First-principles data

crystal  space group  system  method  remark  result
tetragonal cesium cobalt sulfide (CsCo2S2)  I4/mmm  (100) slab, 3.7 Å thick  r2SCAN  doubtful: it includes the strain energy of another functional's geometry  specific surface energy 0.59 J m⁻²
monoclinic ordered SnS0.5SeTe0.5  C2/m  neutral Se self-interstitial, 24-atom host supercell, chemical potentials taken from the elemental phases  LDA  -  defect formation enthalpy ΔHf -0.24 eV
tetragonal LaPrMo4Si4C2  I4/mmm  -  v2-sregTM  -  D(E) averaged from about 0.4 eV below to about 0.4 eV above EF 0.510 states/eV per atom
monoclinic ordered AlTeCl0.5I0.5  Cm  -  r2SCAN+D3(BJ)  -  a-axis length 15.82 Å; unit cell dimension b 4.085 Å; c 6.448 Å